Calculated properties

## an extra Ag atom in amorphous SiO2 with one OH group to six Si, charge +2, mean over cells' lowest sites
DFT-r2SCAN results
remark: the glass is a bond-switching model; an electronic state is unsure
net Bader charge of Ag: 1.09 e
total spin magnetic moment: 1 Bohr magnetons

## Nb (space group Im-3m, No. 229), free-standing 1.54 nm diameter [110] nanowire, longitudinal transport at 300 K, 48 atoms per period
RPBE on rescaled r2SCAN geometries results
remark: not checked against measurements; functionals differ widely on its moments; its moments gain little, and may vanish with more k-points
G<sub>ball</sub>: 13.8 G₀
Sharvin conductance per unit area: 0.563 ×10¹⁵ S/m²
(G<sub>bal</sub>/A)/(G<sub>bal</sub>/A)_bulk: 0.307
CRTA conductivity divided by the bulk value at identical τ: 0.0984

## amorphous In-Ga oxide (In:Ga = 1:2), O atom (bonded to 1 In and 2 Ga; 3.85 Å from the defect) at an O vacancy (charge 0; the missing O was bonded to 3 Ga; nearest metals Ga at 1.5 Å, In at 2.2 Å, Ga at 2.8 Å, Ga at 2.9 Å and Ga at 3.4 Å)
HSE06 on r2SCAN geometries results
remark: such values missed their lab check; a learned potential made the glass
¹⁷O C_Q: 5.78 MHz

## splitting of the Si–Si bond of the Si model cluster Si(OH)<sub>3</sub>-Si(OH)<sub>3</sub> on reaction with the OH⁻ anion under aqueous conditions, explicit solvation by 3 further H2O, 1 mol dm⁻³ etchant, by an associative mechanism
r2SCAN-D4/SMD//B3LYP-D4 results
remark: this method missed its lab check; the change with temperature is unreliable; B3LYP-D4 and ωB97M-V disagree, so the saddle may be misplaced
log10 of the pseudo-first-order Eyring rate constant per bond in s⁻¹ at 80 °C and 1 mol/L etchant: 3.3

## α-Al2O3 (space group R-3c), Cd on Al's site, charge +1, spin 1, about C3 symmetry, nucleus: Al with 6 O at 1.82 to 1.96 Å, 1.9 Å from the atom with the most spin, mean of 3 alike
DD-PBE0 on HSE06 geometries results
remark: the isotropic part lacks core polarization
²⁷Al Fermi contact coupling A<sub>iso</sub>: -6.53 MHz
²⁷Al anisotropic hyperfine constant b (A∥ = a + 2b): -0.25 MHz

## SiO2 on the polar faces of GaN, Si atom (bonded to 3 O at 1.62 to 1.64 Å and 1 Si at 2.37 Å; 1.4 Å from the defect's centre; 3.5 Å into the amorphous SiO2 from the interface at the Ga face (0001) of GaN) at an O vacancy (charge 0; 2.5 Å into the amorphous SiO2 from the interface at the Ga face (0001) of GaN) in a stack
PBEsol ΔSCF on HSE06 geometries results
remark: atoms' shifts narrowly missed their lab check; one small model of the interface; the frozen core made Si's shifts 12% too large in test molecules
Si 2p binding energy shift with respect to the same atom without the defect: -0.72 eV
Si 2p binding-energy shift excluding final-state screening, vs. the same atom with no defect: -0.31 eV
final-state term of ΔE<sub>B</sub>(Si 2p) relative to the same atom in the defect-free model: -0.41 eV

## amorphous In-Ga-Zn-O (In:Ga:Zn = 1:2:1), In atom (with a share of the trapped electrons; neighbours O at 2.15, 2.17, 2.25 and 2.30 Å; nearest metal Ga at 2.76 Å; 2.13 Å from the defect) at an O vacancy with one H 3.9 Å away (charge -1; as H on metal; the missing O was bonded to 2 Ga and 1 Zn; the metals nearest to the vacant site are Ga at 1.3 Å, Ga at 2.1 Å, In at 2.1 Å, Ga at 3.3 Å and Ga at 3.4 Å)
DFT-r2SCAN results
remark: not checked against measurements; a learned potential made the glass; metals trap two of the electrons, and in HSE06 such forms are almost never as stable as charge +1; without the cell's charged background, about 0.2 eV higher per unit of positive charge; with the core hole its sign may differ
ΔE<sub>B</sub>(In 1s, initial state) with respect to the pristine-film In average: 0.14 eV
initial-state contribution to the In 1s binding energy shift, referenced to the same atom with no defect present: -0.19 eV

## reaction Hf(MeCp)(NH2)* → Hf(NH2)* + (MeCp)* on Hf/N-terminated HfN(100)
harmonic transition-state theory on RPBE//rev-vdW-DF2 results
lg(k<sub>fwd</sub>/s⁻¹) at 200 °C: -9.5
lg(k<sub>fwd</sub>/s⁻¹) at 300 °C: -5.6
lg(k<sub>fwd</sub>/s⁻¹) at 400 °C: -2.8
log10 of the reverse rate coefficient in s⁻¹ per surface site at 300 °C, for unit coverages of the reacting species: 8.2

## unsupported (111) nanosheet comprising 10 cationic layers of orthorhombic Pca21-Hf<sub>0.5</sub>Zr<sub>0.5</sub>O<sub>2</sub>, P ∥ c, alternating Hf/Zr planes, 1 × (OH⁻ on the P+ face, H⁺ on the P− face) adsorbed per 45 Å²
r2SCAN+rVV10 results
remark: not checked against measurements
ratio of mid-film to bulk polar displacement along the bulk polar direction: 104 %
magnitude of the cation off-centring relative to the anions, parallel to the surface, at the centre of the film: 0.242 Å
polar displacement of cations relative to anions at the film center, toward the positive surface: 0.177 Å

## amorphous Si<sub>2</sub>N<sub>2</sub>O with NH<sub>2</sub>, OH and NH surface densities of 1.7, 3.4 and 3.4 nm⁻², respectively, etch step (*NH)2(*O)SiF + HF(g) + NH3(g) → (*NH)2SiF2 + *OH + NH3(g) (HF breaking the Si-O back bond, with NH3 as the proton's relay), Si–F = 1.59 Å, Si–O = 1.64 Å and Si–N = 1.69/1.71 Å at the reacting Si before scission of its 1.64 Å bond, 1.18 nm² supercell
rev-vdW-DF2//r2SCAN+rVV10 results
remark: r2SCAN+rVV10 missed its lab check on barriers; a proton is already shared or passed in the adsorbed state; its edge-sharing tetrahedra may be unusually reactive; one patch of a glass that a learned potential made; one site of one small amorphous model; the surface is metastable, as it has a lower form
barrier height ΔE‡ above the adsorbed pre-reaction complex: 1.15 eV

## clean rutile TiO<sub>2</sub>(110) slab, ordered monolayer of the alcohol C18H38O (R-OH → RO* + H*, R = octadecyl, H* on a surface anion), 5.23 molecules per square nanometre, with 2 in the computational cell
rev-vdW-DF2 results
remark: this kind of calculation missed its lab check; sensitive to the slab's thickness; such tilts were far too large; not every molecule is bonded to the surface; protons moved, so the layer isn't quite the equation's product
mean θ<sub>tilt</sub> (tail axis to surface normal): 17 deg

## amorphous In-Ga-Zn-O (In:Ga:Zn = 1:1:2), Zn atom (bonded to 5 O; to 4 O without the defect; 3.70 Å from the defect) at an O vacancy holding one H (charge -1; as H on metal; the missing O was bonded to 1 Ga and 2 Zn; nearest metals Zn at 1.6 Å, Ga at 1.7 Å, Zn at 2.1 Å, Zn at 3.2 Å and Ga at 3.3 Å)
HSE06 on r2SCAN geometries results
remark: such values missed their lab check; a learned potential made the glass; it may ionize in a larger cell; metals trap two of the electrons, and in HSE06 such forms are almost never as stable as charge +1
⁶⁷Zn NQCC (C_Q): 9.6 MHz

## C dangling-bond defect with three C back-bonds near the SiO<sub>2</sub>/diamond(111) interface, 0.9 Å into the diamond from interface 2
DFT-r2SCAN results
remark: one site in one model; one charge is only metastable; the same calculation in HSE06 failed its lab check on Si and SiC
transition level above valence band of diamond (+1/0): -0.40 eV

## (-111) facet of monoclinic HfO<sub>2</sub>, bare before replacement of O by 2 Cl at 0.8 nm⁻², recoil ejection of HfCl from the surface, outward-normal kick to the whole HfCl group incl. shared ligands, 6 Hf-O and 1 Cl-Hf bonds to the surface, Hf 2.45 Å below the highest atom, 1.31 nm² cell, 0 K, one trajectory, 19.76 eV recoil, departing fragment = kicked atoms plus ligands that stayed on them, minus any that broke away
r2SCAN molecular dynamics results
E<sub>⊥</sub> of the departing fragment at 13.88 fs: 17.39 eV
E<sub>⊥</sub> of the departing fragment at 25.47 fs: 14.65 eV
E<sub>⊥</sub> of the departing fragment at 40.42 fs: 11.74 eV
E<sub>⊥</sub> of the departing fragment at 56.65 fs: 9.63 eV
E<sub>⊥</sub> of the departing fragment at 73.54 fs: 8.19 eV
E<sub>⊥</sub> of the departing fragment at 93.47 fs: 6.94 eV

## bare Al(111) surface, ordered monolayer of the phosphonic acid C18H39O3P (R-PO(OH)2 → RPO3* + H2, R = octadecyl)
optB88-vdW on rev-vdW-DF2 geometries results
remark: this kind of calculation missed its lab check; at one density or more, the molecules pull a cation off the surface, and may etch it
packing density with the lowest energy per molecule among 3.63, 4.15 and 4.84: 4.84 molecules/nm²

## SiO<sub>2</sub> on Si<sub>0.75</sub>Ge<sub>0.25</sub>(001) with the in-plane lattice parameter of the Si<sub>0.75</sub>Ge<sub>0.25</sub> fixed to that of Si, Si dangling bond (backed by two Si and one Ge, a centre of the Pb family) with added Br near the interface, 0.9 angstroms inside the Si<sub>0.75</sub>Ge<sub>0.25</sub> from interface 1
DFT-r2SCAN results
remark: one site in one model; shallow levels aren't counted; a lower structure may be missing
charge state with the lowest formation energy at every Fermi level in the Si<sub>0.75</sub>Ge<sub>0.25</sub> gap: 0.00 e

## interstitial H atom close to the interface of amorphous Al<sub>2</sub>O<sub>3</sub> with single-layer WSe<sub>2</sub>, 3.3 Å into the amorphous Al2O3 from interface 2, bonded to 1 O at charge +1, bonded to 2 Al at charge -1, Fermi level at the VBM of monolayer WSe2, against H2 molecules
r2SCAN+rVV10 results
remark: one site in one model; not checked against measurements
formation energy of the -1 charge state: 1.17 eV

## bare α-quartz SiO2(0001), closed by siloxane bridges, reaction NH3 → NH2* + H* (dissociative adsorption), 1.44 nm² cell
r2SCAN+rVV10 results
remark: another bond may react more easily; may be largely strain; charges from the smooth valence density
total Bader charge of the atoms that came from the gas, with the products adsorbed: -0.08 e

## the reaction SiH3CH3* → SiH2CH3* + H* on Ni/Si-terminated NiSi(111) precovered with 8.6 CO per nm², 1.16 nm² cell
harmonic transition-state theory on RPBE//rev-vdW-DF2 results
remark: the surface itself rearranges; the layer rearranges into a higher form than its reference, and a lower one may exist
log10 of the reverse rate coefficient in s⁻¹ per surface site at 300 °C, for unit coverages of the reacting species: 0.3

## aqueous cleavage of the Ga-O bond of Ga(OH)2(H2O)-OZn(OH)(H2O)2 (a cluster model of an oxide of In, Ga, Zn or Sn, such as IGZO or ITO) by oxalic acid, 1 M etchant, 3 more waters treated explicitly, bond from the metal to the incoming group forms first
r2SCAN-D4/SMD//B3LYP-D4 results
remark: this method missed its lab check; the metal has fewer neighbors than in many solids, so may react far more easily than its film; the metal may hold too few waters; ωB97M-V's barriers on metals are below measured ones; forms with a further bridge, which can be much lower, were left out
Gibbs free energy of activation ΔG‡ at 25 °C for the greatest climb from the reactants or any previously reached minimum: 53.5 kJ/mol
log10 of the pseudo-first-order Eyring rate constant per bond in s⁻¹ at 25 °C and 1 mol/L etchant: 3.4

## SiH2Cl adsorbed on Si-terminated NbSi2(10-12) precovered with 16.3 F per nm², 1.53 nm² cell
RPBE//rev-vdW-DF2 results
remark: the same calculation in rev-vdW-DF2 missed its lab check on clean surfaces; the surface itself rearranges; the layer rearranges into a higher form than its reference, and a lower one may exist; the layer has a lower arrangement that the search missed; may include a further rebuilding of the surface
E<sub>f</sub> [SiH<sub>4</sub>(g)/HCl(g)/H<sub>2</sub>(g) reference]: 0.69 eV
ΔE<sub>ads</sub> relative to the clean surface (positive = weaker adsorption): 1.72 eV

## Ga_Si near the Si<sub>3</sub>N<sub>4</sub>/Al<sub>0.25</sub>Ga<sub>0.75</sub>N polar-face interfaces, 2.8 Å into the amorphous Si3N4 from interface 2, the N face, (000-1), of Al0.25Ga0.75N against Si3N4, at a site bonded to 4 N
HISS results
remark: one site in one model; involves a charge at which the stack's own anions bond to each other; not converged with the cell's size; the same calculation in HSE06 missed its lab check
effective Hubbard correlation energy U of the defect at charge 0: -0.81 eV

## pre-reactive complex for gas-phase ligand exchange between MoO<sub>2</sub>Br<sub>2</sub> and In(CH<sub>3</sub>)<sub>3</sub> to form MoO<sub>2</sub>(CH<sub>3</sub>)Br and In(CH<sub>3</sub>)<sub>2</sub>Br, multiplicity = 1
ωB97X-D3(BJ) results
length of the Mo–Br bond that is cleaved in the reaction: 2.37 Å
Mo-Br MBO (bond broken on reaction): 1.07
length of the In–C bond that is cleaved in the reaction: 2.16 Å
In-C MBO (bond broken on reaction): 1.01
r(Mo–C) for the bond made in the reaction: 3.69 Å
MBO(Mo–C) for the bond formed during the reaction: 0.04

## wurtzite GaN (space group P6<sub>3</sub>mc, No. 186), iron substituting for gallium neighboring zinc substituting for gallium, charge 0, spin 2, about C1 symmetry, nucleus: N with 1 Fe at 1.95 Å and 3 Ga at 1.95 to 1.97 Å, 1.95 Å from the atom with the most spin
DFT-HSE06 results
isotropic part of the nitrogen-14 hyperfine tensor: 7.05 MHz
axial part b of the ¹⁴N hyperfine interaction (A∥ = a<sub>iso</sub> + 2b): 1.47 MHz
e²Qq/h (¹⁴N): -0.76 MHz
electric field gradient asymmetry parameter: 0.50
site spin magnetisation (Voronoi-cell integration): 0.162 electrons
spin-up minus spin-down s occupation in the atom's PAW sphere: 0.011 electrons